First-principles data

HSE06 gives trigonal Cs2Pb2Si2O7 (P-3m1) a calculated band gap of 4.5 eV. HSE06 gives Na2PtSe2 (Cmc21) a calculated band gap of 1.8 eV. r²SCAN+U predicts that triclinic Li2Co2(PO4)(P2O7) (P1) has a calculated band gap of 1.4 eV. r2SCAN predicts that AgTeF6 (Fm-3m) has a calculated band gap of 0.0 eV.